Calculated properties

formula; space group; functional; longitudinal acoustic velocity (polycrystalline average) [km/s]; isotropic aggregate V_S [km/s]; Debye temperature derived from elastic moduli [K]
LuYP2O8; I-4m2, #119; DFT (PBEsol); 6.703; 3.547; 520.6
Ru3Pd; Pm-3m; DFT (PBE); 6.328; 3.626; 496.7